Computed values

With HSE06 ΔSCF on r2SCAN geometries, we obtain for Be on Al's site next to interstitial H in wurtzite AlN (P63mc) (charge 0, atom: N with 1 Be at 1.72 Å and 3 Al at 1.89 Å, 1.7 Å from the defect) (remark: such values missed their lab check) a core-level N 1s binding-energy shift (relative to the perfect crystal) of -0.20 eV. Calculations on an N atom (bonded to 1 H at 1.01 Å and 2 Si at 1.71 to 1.75 Å; 5.1 Å from the defect's centre; 2.9 Å into the amorphous Si3N4 from the other interface) at an N vacancy (charge -1; 5.8 Å into the amorphous Si3N4 from the interface) in a stack of SiO2/Si3N4 interface with HSE06 ΔSCF (remark: atoms' shifts narrowly missed their lab check; one small model of the interface; a lower structure may be missing) yield a core-level N 1s binding-energy shift (relative to the same atom without the defect) of -0.17 eV. Calculations on an N atom (bonded to 2 H and C, and to Zr of the surface; donating an H bond to O) of intact adsorbed (3-aminopropyl)triethoxysilane on hydroxyl-covered monoclinic ZrO2(-111) with a bridging OH density of 4.5 × 10¹⁴ cm⁻² (θ = 0.75 nm⁻²) with PBEsol ΔSCF on r2SCAN+rVV10 geometries (remark: not checked against measurements; a bond of the surface opens) yield a core-level N 1s binding-energy shift (relative to N bonded to 2 H and C in gaseous APTES) of -0.57 eV. Calculations on an N atom (in C4H13N2OSn; bonded to 2 C and Sn) of the adsorbed product of the step O-Sn(NMe2)3* + H2O → O-Sn(NMe2)2(OH)* + HNMe2 (earlier: Sn(NMe2)4 binds at O-H and loses NMe2 as HNMe2) on hydroxylated monoclinic HfO2(-111) surface (2.3 terminal OH/nm², 2.3 bridging OH/nm²) (θ = 0.76 nm⁻²) with PBEsol ΔSCF on r2SCAN+rVV10 geometries (remark: not checked against measurements; the product may have lower forms) yield a core-level N 1s binding-energy shift (relative to N bonded to 2 C and Sn in gaseous Sn(NMe2)4) of -0.16 eV. Calculations on an N atom (bonded to 2 Si at 1.73 to 1.74 Å and 1 Ga at 1.88 Å; 2.9 Å from the defect's centre; 1.1 Å into the amorphous Si3N4 from the interface at the metal face (0001) of Al0.25Ga0.75N) at an N dangling bond (backed by two Si and one Ga) (charge -1; 1.3 Å into the amorphous Si3N4 from the interface at the metal face (0001) of Al0.25Ga0.75N) in a stack of Si3N4 on polar Al0.25Ga0.75N surfaces with r2SCAN ΔSCF on HSE06 geometries (remark: atoms' shifts narrowly missed their lab check; one small model of the interface) yield a core-level N 1s binding-energy shift (relative to the same atom without the defect) of -0.56 eV. With r2SCAN ΔSCF on r2SCAN+rVV10 geometries, we obtain for an N atom (in a molecule with no bond to the surface; bonded to 2 H and C; accepting an H bond from O, donating an H bond to O) of intact adsorbed MeNH2 on α-cristobalite SiO2(101) slab with single (Q3) silanols at a coverage of 4.9 nm⁻² (θ = 0.61 nm⁻²) (remark: not checked against measurements) a core-level N 1s binding-energy shift (relative to N bonded to 2 H and C in gaseous MeNH2) of 0.47 eV, an initial-state part of the N 1s shift (relative to N bonded to 2 H and C in gaseous MeNH2) of 1.54 eV and a final-state (screening) part of the N 1s shift (relative to N bonded to 2 H and C in gaseous MeNH2) of -1.07 eV. With PBEsol ΔSCF on r2SCAN+rVV10 geometries, we obtain for an N atom (bonded to 2 C and Si, and to Ga of the surface) of intact adsorbed SiH3(NiPr2) on clean GaN(10-10) surface (θ = 1.01 nm⁻²) (remark: not checked against measurements; at best metastable, as a reacted form is lower) a core-level N 1s binding-energy shift (relative to N bonded to 2 C and Si in gaseous SiH3(NiPr2)) of 0.86 eV. Calculations on an N atom (in NH2; bonded to 2 H, and to 2 Cu of the surface; one of 2 alike) of the adsorbed product of the step N2H4 → NH2* + NH2* (N2H4 dissociates at its N-N bond) on clean Cu(100) surface (θ = 0.99 nm⁻²) with r2SCAN ΔSCF on r2SCAN+rVV10 geometries (remark: not checked against measurements; the product may have lower forms) yield a core-level N 1s binding-energy shift (relative to N bonded to 2 H and N in gaseous N2H4, after adding the adsorbate-free surface's work function) of -3.76 eV, an initial-state part of the N 1s shift (relative to N bonded to 2 H and N in gaseous N2H4, after adding the adsorbate-free surface's work function) of 0.24 eV and a final-state (screening) part of the N 1s shift (relative to N bonded to 2 H and N in gaseous N2H4, after adding the adsorbate-free surface's work function) of -4.00 eV.